Simulation summary

r²SCAN+SOC run on PdPt2Bi2 (space group R-3m, No. 166), (0001) plane strained biaxially by -2% finished: density of states within about 0.2 eV of the Fermi level = 0.461 states/eV per atom, energy relative to the unstrained cell = 8.658 meV/atom, mean in-plane stress, positive in tension = -3.123 GPa
DFT-LDA run on ZnNbF6 (space group P312, No. 149) finished: density of states within about 0.2 eV of the Fermi level = 1.316 states/eV per atom
vdW-DF run on TaW4Mo (space group Cmm2) finished: density of states within about 0.2 eV of the Fermi level = 0.430 states/eV per atom
r²SCAN run on chi-WCo3, +3% biaxial strain parallel to (10-10), zero out-of-plane strain finished: density of states within about 0.2 eV of the Fermi level = 0.512 states/eV per atom, spin polarisation near the Fermi level = 6.98 %, largest spin moment on one atom = 0.970 μB, energy relative to the unstrained cell = 36.88 meV/atom, mean in-plane stress, positive in tension = 16.36 GPa
HSE run on Au2SnSb (space group R-3m, No. 166), +1.5% biaxial strain parallel to (11-20), zero out-of-plane strain finished: density of states within about 0.2 eV of the Fermi level = 0.397 states/eV per atom, mean Fermi velocity = 10.93 10⁵ m/s
GGA-PBEsol run on cubic ZrC finished: density of states within about 0.2 eV of the Fermi level = 0.152 states/eV per atom, mean Fermi velocity = 5.635 10⁵ m/s
GGA-PBEsol run on Ru5Cu3 (space group Amm2, No. 38) finished: density of states within about 0.2 eV of the Fermi level = 1.117 states/eV per atom, shear modulus (Hill average) = 86.51 GPa, Young's modulus (Hill average) = 233.7 GPa, Poisson's ratio (Hill average) = 0.351, longitudinal speed of sound in a polycrystal = 5.763 km/s, transverse speed of sound in a polycrystal = 2.764 km/s
rev-vdW-DF2 run on SrPt2GaAl (space group I-4m2) finished: density of states within about 0.2 eV of the Fermi level = 0.465 states/eV per atom
HSE12s run on Mn2N (space group P6_3/mmc, No. 194) finished: density of states within about 0.2 eV of the Fermi level = 0.318 states/eV per atom
SOGGA run on Zr2Co2Sn (space group Cmmm, No. 65) finished: density of states within about 0.2 eV of the Fermi level = 0.940 states/eV per atom
SCAN run on CoSi (space group Pnma) finished: density of states within about 0.2 eV of the Fermi level = 0.495 states/eV per atom
BLYP run on ScPdCuSn (space group F-43m, No. 216) finished: density of states within about 0.2 eV of the Fermi level = 0.414 states/eV per atom, mean Fermi velocity = 5.401 10⁵ m/s, shear modulus (Hill average) = 17.21 GPa, Young's modulus (Hill average) = 48.63 GPa, elastic constant C11 = 97.99 GPa, elastic constant C12 = 90.19 GPa
PBEsol+SOC run on Mg3Cu2In (space group P4/mmm), +1.5% biaxial strain in the (001) plane, other dimensions held finished: density of states within about 0.2 eV of the Fermi level = 0.304 states/eV per atom
r²SCAN run on YMgLaAg (space group F-43m, No. 216) finished: density of states within about 0.2 eV of the Fermi level = 1.094 states/eV per atom, mean Fermi velocity = 2.815 10⁵ m/s, Drude plasma energy (mean over directions) = 3.469 eV, resistivity times mean free path, ρλ (mean over directions) = 16.67 10⁻¹⁶ Ω m²
OFR2 run on ZrReSi (space group P-62m) finished: density of states within about 0.2 eV of the Fermi level = 0.282 states/eV per atom
GGA-PBEsol run on ZrTi3N4 (space group I4/mmm) finished: density of states within about 0.2 eV of the Fermi level = 0.407 states/eV per atom
r²SCAN run on B27 TiSi, (001) plane strained biaxially by -0.5% finished: density of states within about 0.2 eV of the Fermi level = 0.275 states/eV per atom, energy relative to the unstrained cell = 0.790 meV/atom, mean in-plane stress, positive in tension = -1.698 GPa
GGA-PBEsol run on Pd2In3 (space group P-3m1, No. 164), -1% strain applied along the [11-20] axis finished: density of states within about 0.2 eV of the Fermi level = 0.294 states/eV per atom, energy relative to the unstrained cell = 0.532 meV/atom, uniaxial stress, positive in tension = -0.966 GPa
MS2 run on CdSb2 (space group I4_122, No. 98), (110) plane strained biaxially by +1.5% finished: density of states within about 0.2 eV of the Fermi level = 0.102 states/eV per atom
GGA-PBEsol run on HfSeH2 (space group Pmn2_1, No. 31), uniaxially strained by +2% along [100], zero transverse strain finished: density of states within about 0.2 eV of the Fermi level = 0.009 states/eV per atom, energy relative to the unstrained cell = 3.315 meV/atom, uniaxial stress, positive in tension = 4.476 GPa
GGA-PBEsol run on VIr (space group I4_1/amd, No. 141), using the TaIr cell parameters finished: density of states within about 0.2 eV of the Fermi level = 1.167 states/eV per atom, mean Fermi velocity = 2.727 10⁵ m/s, Drude plasma energy (mean over directions) = 4.596 eV, Drude plasma energy (in the basal plane) = 4.619 eV, Drude plasma energy (along c) = 4.550 eV, resistivity times mean free path, ρλ (mean over directions) = 8.930 10⁻¹⁶ Ω m²
LAK run on VMoAs2 (space group P-3m1) finished: density of states within about 0.2 eV of the Fermi level = 0.560 states/eV per atom, mean Fermi velocity = 3.316 10⁵ m/s
GGA-PBEsol run on LiAl3 (space group Cmmm, No. 65) finished: density of states within about 0.2 eV of the Fermi level = 0.384 states/eV per atom, mean Fermi velocity = 10.80 10⁵ m/s, Drude plasma energy (mean over directions) = 9.598 eV, resistivity times mean free path, ρλ (mean over directions) = 6.711 10⁻¹⁶ Ω m²
r²SCAN+D3(BJ)-ATM run on K2BaPtO4 (space group I-4m2, No. 119) finished: density of states within about 0.2 eV of the Fermi level = 1.332 states/eV per atom
optB88-vdW run on HfTaAg (space group P4/nmm) finished: density of states within about 0.2 eV of the Fermi level = 0.837 states/eV per atom
TM run on AuAg2Zn (space group I4/mmm, No. 139), using the AuCu2Zn cell parameters finished: density of states within about 0.2 eV of the Fermi level = 0.248 states/eV per atom, mean Fermi velocity = 13.17 10⁵ m/s
vdW-DF2 run on Co2Fe (space group C2/c, No. 15), +2.4% strain applied along the [010] axis finished: density of states within about 0.2 eV of the Fermi level = 0.965 states/eV per atom, spin polarisation near the Fermi level = -63.74 %, largest spin moment on one atom = 2.578 μB
GGA-PBEsol run on Co4Si (space group I4/m, No. 87), uniaxially strained by -1.5% along [001], zero transverse strain finished: density of states within about 0.2 eV of the Fermi level = 1.324 states/eV per atom, spin polarisation near the Fermi level = -38.97 %, largest spin moment on one atom = 1.037 μB, energy relative to the unstrained cell = 2.376 meV/atom, uniaxial stress, positive in tension = -5.078 GPa
GGA-PBEsol run on TiTa2Sb (space group P4_2/mmc, No. 131), using the TiV2Sb cell parameters finished: density of states within about 0.2 eV of the Fermi level = 0.917 states/eV per atom
r²SCAN run on TaMn4Os (space group F-43m, No. 216) finished: density of states within about 0.2 eV of the Fermi level = 0.875 states/eV per atom
DFT-LDA run on TiZnBi (space group I4/mmm, No. 139) finished: density of states within about 0.2 eV of the Fermi level = 0.645 states/eV per atom
GGA-PBEsol run on Ag3Pt4Zn (space group I4/mmm, No. 139) finished: density of states within about 0.2 eV of the Fermi level = 0.481 states/eV per atom, shear modulus (Hill average) = 53.36 GPa, Young's modulus (Hill average) = 146.6 GPa, elastic constant C11 = 238.2 GPa, elastic constant C12 = 185.4 GPa, elastic constant C13 = 168.1 GPa